DFT results

SevenNet-0 (machine-learned potential) gives ordered GaP0.5Sb0.5 (#25) an energy per atom referenced to the P-4m2-ordered phase with 33% unlike pairs of 1.009 meV atom⁻¹.